Relaxed structures from a DFT study of these cases:
- a Si dangling bond (backed by two Si and one O) with added H near the interface of Al-doped HfO2/SiO2 on Si(001)
- a Si dangling bond (backed by two Si and one O) near the interface of Al-doped HfO2/SiO2 on Si(001)

They can include metastable forms and reference structures, such as a clean host or a free molecule. Learned potentials proposed many of the starting structures, and made any amorphous part.

A periodic cell (Al4H5Hf30O130Si122, charge -1), relaxed in r2SCAN:
291
Lattice="10.8885 0 0 0 10.8885 0 1.0586 -0.7859 38.2747" pbc="T T T"
O 2.997 2.783 0.108
Si 9.412 9.192 0.286
Si 1.967 1.548 0.397
Si 9.972 4.247 0.465
Si 1.235 6.498 0.524
Si 7.273 6.921 0.544
Si 6.474 0.767 0.564
Si 4.11 3.845 0.642
Si 4.832 9.931 0.636
Si 0.242 2.604 1.668
Si 0.118 8.132 1.735
Si 8.336 10.774 1.69
Si 5.654 2.588 1.84
Si 2.89 5.422 1.83
Si 8.428 5.365 1.836
Si 5.71 8.119 1.82
Si 3.006 10.842 1.774
Si 9.737 1.265 3.033
Si 1.557 3.971 3.142
Si 7.04 3.986 3.134
Si 4.296 6.771 3.139
Si 1.573 9.463 3.057
Si 4.274 1.294 3.242
Si 9.734 6.766 3.2
Si 7.083 9.428 3.204
Si 0.214 -0.073 4.436
Si 5.679 -0.085 4.519
Si 8.407 2.627 4.467
Si 0.222 5.364 4.492
Si 5.666 5.374 4.477
Si 2.919 8.117 4.48
Si 2.912 2.66 4.554
Si 8.4 8.091 4.588
Si 9.74 4.012 5.846
Si 1.581 6.726 5.846
Si 1.548 1.275 5.871
Si 7.039 1.285 5.854
Si 4.309 4.026 5.859
Si 7.01 6.718 5.895
Si 4.299 9.451 5.86
Si 9.784 9.473 5.874
Si 2.955 -0.073 7.22
Si 8.406 -0.064 7.215
Si 0.205 2.67 7.22
Si 5.667 2.654 7.203
Si 2.956 5.384 7.205
Si 8.386 5.356 7.243
Si 0.232 8.092 7.221
Si 5.645 8.091 7.243
Si 4.305 1.306 8.586
Si 9.703 1.341 8.559
Si 1.607 4.014 8.565
Si 7 4.005 8.592
Si 4.297 6.712 8.6
Si 9.752 6.744 8.597
Si 1.635 9.409 8.554
Si 7.035 9.474 8.57
H 9.94 9.643 8.748
Si 10.892 10.599 9.748
Si 5.676 -0.064 9.939
Si 8.349 2.641 9.935
Si 11.14 5.371 9.925
Si 2.946 8.074 9.937
Si 8.37 8.115 9.95
Si 2.895 2.612 9.956
Si 5.636 5.344 9.953
Si 1.463 1.145 11.164
Si 9.766 3.975 11.223
Si 4.275 3.977 11.314
Si 1.582 6.746 11.336
Si 6.988 6.751 11.279
Si 4.296 9.449 11.261
Si 7.033 1.275 11.357
Si 9.669 9.443 11.405
Si 8.431 5.373 12.517
Si 2.923 -0.071 12.567
Si 11.067 2.543 12.56
Si 5.653 2.64 12.696
Si 2.963 5.375 12.688
Si 5.59 8.097 12.664
Si 11.08 8.103 12.706
Si 8.336 -0.09 12.809
Si 1.537 3.939 13.862
Si 7.065 4.094 13.915
Si 4.274 1.236 14.012
Si 9.706 6.7 13.99
Si 1.609 9.468 13.993
Si 9.742 1.293 14.122
Si 4.301 6.72 14.138
Si 6.899 9.428 14.116
Si 2.73 2.482 15.234
Si 10.895 5.073 15.191
Si 6.249 5.87 15.216
Si 7.897 7.606 15.178
Si 0.596 0.213 15.33
Si 8.595 3.003 15.289
Si 3.043 8.27 15.421
Si 5.241 10.51 15.454
O 1.639 1.381 15.803
O 9.761 4.048 15.78
O 4.149 9.371 15.922
H 3.346 3.156 16.406
O 0.842 5.56 16.505
H 8.238 7.913 16.588
O 7.814 2.627 16.687
O 6.191 5.381 16.795
O 2.305 7.709 16.793
O 11.157 10.378 16.776
O 5.662 0.299 16.883
Si 1.213 6.749 17.509
O 9.742 1.384 17.871
O 10.736 7.536 17.887
Si 8.328 2.11 18.121
Si 10.538 0.023 18.152
O 4.083 5.094 18.244
Si 5.624 5.571 18.273
Si 5.996 0.137 18.453
O 9.551 9.758 18.706
O 7.244 1.121 18.75
O 5.702 7.089 18.804
O 6.469 9.519 18.767
O 1.772 6.092 18.889
O 8.263 7.562 18.999
Si 9.754 8.175 18.984
O 8.568 3.256 19.242
O 6.394 4.654 19.349
O 0.718 0.332 19.354
Si 2.997 5.185 19.421
Si 6.785 8.1 19.441
O 4.811 0.568 19.478
O 2.542 3.657 19.816
Si 7.603 4.09 20.224
O 10.422 8.014 20.452
O 8.55 5.286 20.823
O 3.638 5.863 20.753
Si 11.185 0.683 20.876
O 9.558 0.94 20.925
O 6.715 8.148 21.058
O 6.873 0.147 21.323
O 0.984 2.072 21.348
Si 2.291 3.038 21.284
Hf 4.912 0.691 21.444
O 6.931 3.235 21.452
Si 8.343 0.441 21.838
O 3.526 2.197 21.93
O 0.652 10.341 21.873
O 1.901 7.858 22.203
O 3.886 10.138 22.198
O 2.011 4.32 22.255
Si 9.087 5.689 22.28
Hf 10.857 8.521 22.257
Hf 2.995 6.296 22.541
Al 7.585 8.497 22.478
O 8.851 9.847 22.506
O 10.638 5.505 22.636
O 8.908 7.3 22.674
O 8.177 1.353 23.194
O 8.153 4.795 23.294
O 5.457 1.437 23.389
Hf 6.842 2.951 23.426
O 4.205 7.554 23.507
Al 0.839 4.45 23.641
Hf 2.896 9.302 23.632
O 6.937 8.953 24.061
O 5.088 3.775 24.345
O 1.952 5.724 24.331
O 0.785 8.748 24.255
Hf 3.785 2.055 24.434
O 1.955 3.068 24.545
O 2.613 0.306 24.581
O 10.363 3.77 24.639
Hf 8.47 -0.284 24.663
O 10.271 0.535 24.658
Hf 5.57 7.895 25.25
Hf 8.745 5.087 25.267
O 6.922 6.163 25.285
Hf 11.188 2.045 25.416
O 7.518 3.406 25.386
O 3.968 9.248 25.414
O 10.197 6.321 25.779
O 7.537 0.839 25.862
O 4.335 6.315 25.93
Hf 10.983 8.199 26.049
O 9.231 9.299 26.02
Hf 5.686 4.704 26.142
Hf 2.506 5.326 26.203
O 4.303 1.433 26.304
Hf 2.969 -0.195 26.666
O 1.544 1.438 26.857
O 3.862 3.977 26.875
O 1.503 6.864 27.038
O 6.327 8.509 27.032
O 1.418 9.366 27.125
Hf 8.05 2.234 27.187
O 10.054 2.248 27.159
O 0.972 4.318 27.169
O 8.662 4.655 27.349
O 6.245 3.225 27.578
O 6.121 5.849 27.896
O 9.931 7.677 27.872
Hf 10.385 5.677 28.012
Hf 8.645 9.267 28.028
O 3.835 9.07 28.207
O 7.919 0.364 28.331
Hf 4.386 2.42 28.281
O 3.129 0.748 28.538
Hf 0.932 2.623 28.484
Hf 5.595 7.669 28.725
Hf 2.032 8.021 28.687
O 3.582 6.6 28.992
O 10.173 9.989 29.048
O 2.729 3.336 29.171
Hf 7.079 4.703 29.2
O 7.953 2.824 29.423
O 7.599 8.258 29.365
O 5.417 0.941 29.474
O 10.793 4.096 29.477
O 11.636 6.601 29.609
O 5.192 3.889 29.812
O 8.892 5.77 29.771
Hf 3.887 -0.538 29.9
Hf 7.388 1.075 30.085
O 1.869 9.509 30.122
Hf 3.568 5.011 30.208
O 11.69 1.521 30.268
O 6.429 6.312 30.448
O 5.034 8.682 30.471
Hf 10.924 -0.404 30.737
Al 8.06 7.097 30.754
O 8.901 0.203 31.132
Hf 10.911 5.362 31.05
O 1.947 4.851 31.449
O 3.805 -0.047 31.789
O 6.543 0.319 31.829
O 4.017 6.153 31.789
Al 1.198 2.215 31.887
O 9.451 6.631 32.041
O 7.464 8.262 32.01
O 10.083 9.179 32.216
O 10.853 3.478 32.345
Hf 5.409 7.634 32.265
O 0.915 7.077 32.517
O 11.445 0.678 32.615
O 2.732 2.49 32.634
Si 5.128 0.027 32.675
Hf 7.959 10.039 32.752
Si 10.366 7.719 32.897
O 7.254 3.462 33.123
Hf 2.54 6.035 33.247
O 6.253 6.069 33.206
O 5.645 9.492 33.248
O 3.507 8.014 33.346
O 5.098 1.413 33.479
O 4.66 3.95 33.519
O 9.141 1.435 33.587
Si 3.916 2.507 33.714
Si 6.168 4.572 33.743
Si 10.671 0.954 34.024
Si 10.93 3.737 34.018
Si 8.27 2.739 34.196
O 1.038 4.943 34.196
O 9.395 3.873 34.546
O 10.09 7.996 34.487
O 11.393 2.274 34.632
O 7.6 -0.451 34.671
O 3.467 -0.422 34.652
Si 3.193 8.875 34.705
O 10.652 -0.337 34.967
O 3.466 5.879 34.989
O 1.609 8.642 34.955
O 3.486 2.129 35.242
O 6.601 4.591 35.283
O 7.47 2.067 35.413
Si 11.003 9.017 35.43
Si 7.064 0.539 35.845
Si 3.861 0.651 35.848
O 4.026 8.235 35.926
O 5.454 0.48 36.131
Si 3.902 6.656 36.323
Si 6.371 4.96 36.821
O 5.316 6.174 36.922
O 10.857 8.904 37.017
O 2.889 0.248 37.09
O 7.84 0.241 37.227
H 10.374 2.913 37.52
O 5.825 3.64 37.544
O 7.759 5.421 37.464
O 2.803 6.517 37.477
H 5.631 8.837 37.488
O 1.258 4.572 38.235
O 9.388 7.233 38.229

A periodic cell (Al4H5Hf30O130Si122, charge -1), relaxed in r2SCAN:
291
Lattice="10.8885 0 0 0 10.8885 0 1.0586 -0.7859 38.2747" pbc="T T T"
O 2.983 2.783 0.106
Si 9.396 9.19 0.292
Si 1.957 1.547 0.399
Si 9.957 4.243 0.457
Si 1.216 6.496 0.513
Si 6.456 0.761 0.558
Si 4.096 3.842 0.646
Si 7.257 6.92 0.55
Si 4.817 9.926 0.632
Si 0.228 2.604 1.663
Si 0.104 8.122 1.735
Si 8.309 10.768 1.692
Si 5.643 2.579 1.837
Si 2.876 5.434 1.821
Si 8.415 5.359 1.834
Si 5.693 8.118 1.827
Si 2.996 10.838 1.775
Si 9.711 1.263 3.014
Si 1.568 9.446 3.049
Si 1.543 3.985 3.129
Si 7.026 3.979 3.131
Si 4.272 6.779 3.147
Si 4.276 1.281 3.244
Si 9.719 6.756 3.203
Si 7.051 9.433 3.218
Si 0.195 -0.078 4.392
Si 8.404 2.629 4.464
Si 2.904 2.666 4.517
Si 0.202 5.355 4.504
Si 5.648 5.369 4.469
Si 2.931 8.149 4.504
Si 8.374 8.08 4.58
Si 5.634 10.773 4.563
Si 1.511 1.29 5.787
Si 7.033 1.281 5.838
Si 1.586 6.728 5.828
Si 9.772 9.465 5.847
Si 4.296 4.015 5.851
Si 9.731 3.995 5.875
Si 6.982 6.716 5.892
Si 4.199 9.526 5.967
Si 8.393 -0.073 7.195
Si 0.222 2.617 7.229
Si 5.677 2.648 7.196
Si 2.946 5.382 7.201
Si 8.363 5.355 7.225
Si 0.216 8.067 7.196
Si 5.611 8.101 7.214
Si 2.731 0.112 7.403
H 1.726 1.142 8.315
Si 7.031 9.447 8.548
Si 4.356 1.306 8.605
Si 9.74 1.26 8.576
Si 1.602 4.002 8.55
Si 7.011 3.993 8.586
Si 4.297 6.711 8.588
Si 9.74 6.727 8.58
Si 1.536 9.385 8.604
Si 5.712 -0.076 9.936
Si 11.073 -0.117 9.938
Si 2.944 2.645 9.931
Si 8.364 2.604 9.919
Si 5.65 5.349 9.945
Si 11.148 5.37 9.912
Si 2.924 8.057 9.932
Si 8.374 8.107 9.932
Si 1.572 1.244 11.247
Si 9.772 3.965 11.202
Si 4.299 9.442 11.237
Si 4.293 3.997 11.327
Si 1.587 6.729 11.341
Si 6.999 6.75 11.274
Si 7.044 1.27 11.361
Si 9.7 9.465 11.353
Si 8.443 5.367 12.505
Si 2.962 -0.085 12.595
Si 11.072 2.571 12.588
Si 5.67 2.646 12.695
Si 2.978 5.382 12.701
Si 5.596 8.099 12.651
Si 11.085 8.103 12.681
Si 8.353 -0.095 12.792
Si 1.56 3.952 13.883
Si 7.078 4.096 13.913
Si 4.3 1.248 14.023
Si 9.715 6.703 13.976
Si 1.609 9.46 13.99
Si 9.75 1.287 14.124
Si 4.314 6.727 14.139
Si 6.911 9.427 14.104
Si 2.744 2.48 15.247
Si 10.906 5.085 15.193
Si 6.259 5.87 15.214
Si 7.907 7.604 15.169
Si 0.605 0.209 15.332
Si 8.605 3.006 15.29
Si 3.054 8.272 15.419
Si 5.261 10.513 15.452
O 1.654 1.373 15.803
O 9.775 4.05 15.769
O 4.155 9.384 15.909
H 3.355 3.146 16.426
O 0.841 5.574 16.511
H 8.255 7.918 16.575
O 7.826 2.635 16.689
O 6.196 5.381 16.792
O 2.319 7.714 16.793
O 11.163 10.377 16.777
O 5.683 0.295 16.882
Si 1.224 6.761 17.513
O 9.751 1.387 17.867
O 10.751 7.552 17.889
Si 8.339 2.114 18.122
Si 10.543 0.025 18.153
O 4.091 5.096 18.244
Si 5.632 5.571 18.271
Si 6.009 0.136 18.455
O 7.254 1.123 18.749
O 9.552 9.763 18.705
O 5.712 7.09 18.8
O 6.484 9.518 18.767
O 1.783 6.102 18.89
O 8.274 7.56 18.993
Si 9.761 8.181 18.986
O 8.579 3.259 19.244
O 6.404 4.653 19.344
O 0.722 0.332 19.355
Si 3.005 5.189 19.423
Si 6.796 8.098 19.44
O 4.82 0.563 19.474
O 2.542 3.662 19.811
Si 7.61 4.091 20.226
O 10.426 8.019 20.453
O 8.555 5.288 20.824
O 3.647 5.863 20.755
Si 11.188 0.685 20.877
O 9.562 0.939 20.926
O 6.727 8.143 21.056
O 6.877 0.147 21.32
O 0.986 2.075 21.344
Si 2.295 3.038 21.279
Hf 4.914 0.686 21.442
O 6.936 3.236 21.451
Si 8.345 0.44 21.838
O 3.53 2.193 21.915
O 0.658 10.343 21.874
O 1.904 7.854 22.206
O 3.891 10.132 22.197
O 2.02 4.319 22.254
Si 9.094 5.686 22.282
Hf 10.862 8.524 22.261
Hf 2.999 6.292 22.544
Al 7.593 8.492 22.479
O 8.854 9.845 22.505
O 10.644 5.494 22.636
O 8.918 7.297 22.675
O 8.177 1.352 23.194
O 8.156 4.794 23.294
O 5.456 1.435 23.386
Hf 6.843 2.95 23.425
O 4.209 7.548 23.509
Al 0.845 4.438 23.642
Hf 2.901 9.297 23.634
O 6.941 8.95 24.06
O 5.089 3.773 24.343
O 1.959 5.711 24.337
O 0.788 8.746 24.257
Hf 3.785 2.051 24.437
O 1.949 3.049 24.529
O 2.619 0.298 24.581
O 10.364 3.767 24.642
Hf 8.467 -0.286 24.663
O 10.27 0.529 24.656
Hf 8.749 5.083 25.268
O 6.923 6.16 25.284
Hf 5.575 7.891 25.253
Hf 11.187 2.039 25.414
O 7.517 3.404 25.385
O 3.972 9.244 25.416
O 10.198 6.322 25.776
O 7.536 0.838 25.863
O 4.338 6.317 25.935
O 9.228 9.299 26.02
Hf 5.687 4.701 26.142
Hf 10.979 8.2 26.05
Hf 2.509 5.333 26.212
O 4.304 1.429 26.305
Hf 2.969 -0.2 26.669
O 1.546 1.436 26.854
O 3.861 3.973 26.87
O 1.498 6.866 27.041
O 6.331 8.508 27.034
O 1.416 9.366 27.127
Hf 8.049 2.232 27.189
O 10.054 2.244 27.159
O 0.973 4.318 27.167
O 8.663 4.651 27.347
O 6.244 3.223 27.578
O 6.121 5.846 27.896
O 9.923 7.674 27.87
Hf 10.385 5.676 28.013
Hf 8.639 9.264 28.029
O 3.833 9.067 28.208
O 7.916 0.362 28.332
Hf 4.384 2.418 28.282
O 3.128 0.745 28.537
Hf 0.931 2.622 28.484
Hf 5.593 7.666 28.727
Hf 2.029 8.021 28.691
O 3.578 6.595 28.989
O 10.168 9.983 29.049
O 2.728 3.334 29.169
Hf 7.076 4.7 29.202
O 7.952 2.822 29.423
O 7.595 8.255 29.369
O 5.414 0.939 29.474
O 10.792 4.096 29.475
O 11.63 6.602 29.61
O 5.19 3.885 29.811
O 8.888 5.767 29.772
Hf 3.886 -0.54 29.902
Hf 7.385 1.074 30.087
O 1.867 9.509 30.122
Hf 3.566 5.008 30.21
O 11.686 1.52 30.267
O 6.425 6.308 30.447
O 5.029 8.678 30.472
Hf 10.919 -0.406 30.738
Al 8.055 7.094 30.757
O 8.897 0.202 31.132
Hf 10.906 5.361 31.052
O 1.942 4.849 31.447
O 3.8 -0.048 31.789
O 6.538 0.316 31.829
O 4.011 6.153 31.788
Al 1.191 2.213 31.887
O 9.444 6.628 32.043
O 7.457 8.259 32.012
O 10.077 9.176 32.215
O 10.846 3.477 32.344
Hf 5.402 7.633 32.269
O 0.908 7.075 32.514
O 11.438 0.676 32.615
O 2.726 2.488 32.633
Si 5.123 0.026 32.677
Hf 7.954 10.037 32.753
Si 10.36 7.717 32.897
O 7.247 3.462 33.126
Hf 2.534 6.034 33.246
O 6.245 6.068 33.208
O 5.637 9.49 33.249
O 3.498 8.014 33.345
O 5.092 1.413 33.478
O 4.652 3.948 33.518
O 9.134 1.434 33.587
Si 3.909 2.505 33.714
Si 6.159 4.571 33.747
Si 10.664 0.952 34.025
Si 10.923 3.735 34.017
Si 8.263 2.738 34.197
O 1.03 4.943 34.193
O 9.388 3.871 34.546
O 10.083 7.995 34.486
O 11.387 2.273 34.63
O 7.592 -0.451 34.668
O 3.459 -0.424 34.651
Si 3.184 8.873 34.705
O 10.645 -0.339 34.967
O 3.459 5.876 34.986
O 1.6 8.64 34.959
O 3.478 2.127 35.241
O 6.588 4.59 35.287
O 7.462 2.065 35.413
Si 10.994 9.014 35.434
Si 7.056 0.537 35.844
Si 3.853 0.649 35.85
O 4.02 8.23 35.922
O 5.446 0.478 36.129
Si 3.888 6.653 36.323
Si 6.357 4.956 36.827
O 5.295 6.164 36.93
O 10.841 8.9 37.019
O 2.881 0.245 37.09
O 7.833 0.234 37.223
H 10.355 2.91 37.514
O 5.819 3.632 37.548
O 7.743 5.424 37.468
O 2.776 6.521 37.465
H 5.616 8.826 37.485
O 1.242 4.567 38.222
O 9.373 7.231 38.235

A periodic cell (Al4H5Hf30O130Si122, charge -1), relaxed in r2SCAN:
291
Lattice="10.8885 0 0 0 10.8885 0 1.0586 -0.7859 38.2747" pbc="T T T"
O 2.994 2.771 0.107
Si 9.404 9.179 0.296
Si 1.961 1.539 0.396
Si 9.966 4.253 0.459
Si 1.225 6.49 0.52
Si 6.473 0.758 0.565
Si 4.103 3.835 0.644
Si 7.268 6.913 0.563
Si 4.839 9.922 0.634
Si 0.234 2.607 1.654
Si 0.105 8.109 1.739
Si 8.322 10.76 1.697
Si 5.652 2.58 1.841
Si 2.882 5.417 1.829
Si 5.716 8.122 1.841
Si 3.008 10.83 1.764
Si 8.437 5.369 1.855
Si 9.729 1.263 3.005
Si 1.568 9.451 3.029
Si 1.55 3.963 3.138
Si 7.035 3.983 3.135
Si 4.29 6.766 3.141
Si 4.267 1.287 3.24
Si 9.712 6.783 3.237
Si 7.101 9.408 3.241
Si 0.23 -0.055 4.372
Si 8.4 2.612 4.463
Si 0.203 5.346 4.489
Si 5.673 5.383 4.48
Si 2.902 8.109 4.477
Si 5.661 10.785 4.519
Si 2.904 2.654 4.554
Si 8.485 8.175 4.672
Si 6.998 1.292 5.846
Si 4.306 4.028 5.848
Si 1.582 6.688 5.837
Si 1.529 1.26 5.851
Si 9.724 3.994 5.856
Si 7.03 6.744 5.867
Si 4.275 9.439 5.872
Si 9.946 9.639 6.04
H 10.904 10.601 7.03
Si 2.902 -0.092 7.22
Si 8.312 -0.055 7.218
Si 5.639 2.649 7.199
Si 11.07 2.626 7.215
Si 8.351 5.342 7.226
Si 2.946 5.361 7.202
Si 0.234 7.999 7.224
Si 5.625 8.061 7.227
Si 1.572 4 8.55
Si 4.285 1.277 8.571
Si 9.706 1.255 8.563
Si 6.99 3.984 8.588
Si 4.269 6.709 8.596
Si 9.729 6.697 8.593
Si 1.532 9.417 8.56
Si 6.983 9.457 8.566
Si 5.653 -0.074 9.95
Si 11.05 -0.12 9.915
Si 2.915 2.639 9.93
Si 8.351 2.608 9.926
Si 5.634 5.349 9.943
Si 11.124 5.354 9.936
Si 2.902 8.082 9.928
Si 8.354 8.104 9.926
Si 1.538 1.236 11.247
Si 9.744 3.962 11.222
Si 4.281 3.989 11.317
Si 1.573 6.734 11.332
Si 6.981 6.751 11.277
Si 4.273 9.435 11.257
Si 9.688 9.458 11.342
Si 7.016 1.272 11.352
Si 8.42 5.37 12.514
Si 2.934 -0.088 12.599
Si 11.045 2.567 12.595
Si 5.648 2.639 12.697
Si 2.957 5.377 12.689
Si 5.579 8.097 12.659
Si 11.068 8.1 12.679
Si 8.333 -0.096 12.777
Si 1.54 3.951 13.88
Si 7.051 4.097 13.917
Si 4.272 1.246 14.024
Si 9.692 6.708 13.979
Si 1.583 9.46 13.995
Si 9.724 1.28 14.125
Si 4.293 6.719 14.136
Si 6.897 9.427 14.104
Si 2.719 2.481 15.248
Si 10.884 5.087 15.189
Si 6.236 5.87 15.221
Si 7.885 7.605 15.176
Si 0.579 0.207 15.336
Si 8.582 3.003 15.287
Si 3.032 8.268 15.417
Si 5.242 10.513 15.451
O 1.624 1.377 15.801
O 9.753 4.049 15.759
O 4.142 9.374 15.902
H 3.329 3.145 16.428
O 0.816 5.576 16.509
H 8.233 7.919 16.582
O 7.81 2.634 16.69
O 6.171 5.383 16.798
O 2.295 7.715 16.79
O 11.146 10.379 16.784
O 5.655 0.297 16.882
Si 1.196 6.764 17.511
O 9.743 1.398 17.872
O 10.722 7.557 17.884
Si 8.324 2.113 18.124
Si 10.528 0.03 18.16
O 4.058 5.097 18.241
Si 5.601 5.566 18.277
Si 5.988 0.14 18.456
O 7.247 1.111 18.743
O 9.529 9.772 18.705
O 5.688 7.081 18.814
O 6.443 9.515 18.766
O 1.752 6.105 18.889
O 8.246 7.57 18.992
Si 9.734 8.189 18.983
O 8.553 3.26 19.247
O 6.365 4.635 19.344
O 0.707 0.331 19.363
Si 2.973 5.19 19.421
Si 6.767 8.101 19.445
O 4.809 0.586 19.478
O 2.506 3.667 19.817
Si 7.579 4.089 20.226
O 10.4 8.024 20.449
O 8.51 5.299 20.818
O 3.62 5.863 20.75
Si 11.175 0.681 20.886
O 9.549 0.939 20.929
O 6.701 8.155 21.06
O 6.865 0.151 21.327
Si 2.277 3.043 21.287
Hf 4.905 0.71 21.447
O 0.977 2.067 21.361
O 6.917 3.23 21.455
Si 8.333 0.443 21.844
O 3.524 2.215 21.92
O 0.639 10.339 21.882
O 1.892 7.878 22.185
O 3.869 10.161 22.19
O 1.996 4.316 22.27
Si 9.059 5.704 22.271
Hf 10.843 8.514 22.258
Hf 2.986 6.321 22.538
Al 7.562 8.51 22.486
O 8.841 9.85 22.516
O 10.621 5.543 22.599
O 8.881 7.309 22.674
O 8.174 1.354 23.2
O 8.15 4.796 23.293
O 5.449 1.444 23.397
Hf 6.843 2.95 23.432
O 4.193 7.579 23.492
Al 0.811 4.509 23.622
Hf 2.877 9.326 23.624
O 6.92 8.953 24.07
O 0.774 8.758 24.248
O 1.913 5.789 24.3
O 5.101 3.777 24.354
Hf 3.798 2.068 24.472
O 2.602 0.339 24.582
O 10.372 3.785 24.612
Hf 8.498 -0.28 24.672
O 10.28 0.578 24.671
O 2.014 3.179 24.662
Hf 5.547 7.894 25.247
Hf 8.728 5.091 25.272
O 6.921 6.162 25.288
Hf 11.202 2.084 25.439
O 7.532 3.396 25.387
O 3.948 9.258 25.403
O 10.199 6.304 25.773
O 7.541 0.826 25.867
O 4.314 6.284 25.895
Hf 11.004 8.167 26.043
O 9.258 9.293 26.021
Hf 2.483 5.242 26.146
Hf 5.681 4.709 26.153
O 4.316 1.418 26.32
Hf 2.963 -0.197 26.677
O 1.544 1.424 26.872
O 3.869 3.962 26.887
O 1.522 6.813 27.027
O 6.302 8.495 27.023
O 1.431 9.338 27.119
Hf 8.051 2.223 27.189
O 10.055 2.246 27.16
O 0.958 4.283 27.166
O 8.66 4.654 27.354
O 6.252 3.218 27.579
O 6.119 5.843 27.899
O 9.962 7.665 27.871
Hf 10.398 5.658 28.018
Hf 8.681 9.262 28.034
O 3.839 9.064 28.206
O 7.935 0.351 28.333
Hf 4.4 2.412 28.299
O 3.131 0.743 28.549
Hf 0.947 2.603 28.509
Hf 5.602 7.666 28.729
Hf 2.044 7.99 28.674
O 3.603 6.602 29.01
O 10.197 9.984 29.052
O 2.735 3.329 29.181
Hf 7.091 4.696 29.198
O 7.957 2.813 29.425
O 7.618 8.247 29.355
O 5.427 0.928 29.475
O 10.802 4.079 29.486
O 11.65 6.579 29.609
O 5.2 3.879 29.814
O 8.905 5.761 29.771
Hf 3.886 -0.556 29.905
Hf 7.399 1.061 30.087
O 1.878 9.483 30.12
Hf 3.58 5.007 30.216
O 11.704 1.503 30.285
O 6.443 6.303 30.447
O 5.048 8.678 30.475
Hf 10.94 -0.423 30.752
Al 8.071 7.088 30.753
O 8.914 0.188 31.133
Hf 10.924 5.35 31.06
O 1.959 4.843 31.455
O 3.814 -0.055 31.791
O 6.554 0.313 31.832
O 4.031 6.143 31.798
Al 1.209 2.2 31.904
O 9.459 6.619 32.044
O 7.474 8.254 32.007
O 10.094 9.165 32.222
Hf 5.42 7.627 32.27
O 10.865 3.466 32.353
O 0.922 7.062 32.521
O 11.455 0.661 32.628
O 2.744 2.483 32.641
Si 5.137 0.021 32.678
Hf 7.967 10.03 32.758
Si 10.373 7.704 32.904
O 7.265 3.458 33.129
O 6.265 6.064 33.211
O 5.656 9.485 33.249
Hf 2.551 6.027 33.255
O 3.514 8.007 33.349
O 5.109 1.407 33.48
O 4.672 3.944 33.527
O 9.149 1.426 33.592
Si 3.929 2.501 33.72
Si 6.18 4.568 33.752
Si 10.677 0.942 34.035
Si 10.94 3.726 34.026
Si 8.278 2.731 34.202
O 1.048 4.932 34.202
O 10.097 7.982 34.493
O 11.402 2.262 34.637
O 9.405 3.862 34.553
O 7.607 -0.459 34.674
O 3.475 -0.429 34.65
Si 3.198 8.868 34.708
O 10.653 -0.35 34.976
O 3.473 5.873 34.996
O 1.613 8.635 34.959
O 3.497 2.121 35.246
O 6.613 4.589 35.291
O 7.473 2.058 35.414
Si 11.008 9.004 35.44
Si 7.07 0.53 35.849
Si 3.867 0.642 35.852
O 4.033 8.229 35.927
O 5.46 0.468 36.133
Si 3.906 6.652 36.331
Si 6.371 4.95 36.831
O 5.32 6.168 36.928
O 10.859 8.889 37.025
O 2.889 0.237 37.087
O 7.848 0.235 37.229
H 10.352 2.922 37.522
O 5.813 3.629 37.541
O 7.754 5.402 37.489
O 2.804 6.52 37.481
H 5.641 8.819 37.487
O 1.252 4.569 38.21
O 9.377 7.225 38.232
